| formula | case | functional | bond length r(B-Cl) [Å] | d(B–B) [Å] |
|---|---|---|---|---|
| gaseous B2Cl4⁺ | doublet, cation of: diboron tetrachloride | ωB97X-D3(BJ) | 1.677 | 1.909 |